{"compound": "ordered Y2Sn2.5Ge0.5", "space_group": "C2/m, monoclinic", "method": "DFT (PBEsol)", "calculated VBM–CBM gap [eV]": 0.00}